Ag2AuIn (space group F-43m, #216) / WC / energy of formation: -0.11 eV/atom
As2BiCa4Cu4Sb (space group Imm2, #44) / PET-OMat-S (machine-learned potential) / energy of formation: -0.64 eV/atom